a free-standing (100) film of 8 cation layers cut from anatase (I41/amd) TiO2, 2×1 cell, with 4 HCl taken up on each face per 72 Å² cell
functional: r²SCAN+rVV10
remark: not checked against measurements; sensitive to the arrangement of H
absolute vacuum-level difference between the two surfaces: 0.01 eV
change in ionization potential relative to the bare film (from the bulk VBM, averaged over both surfaces): 1.06 eV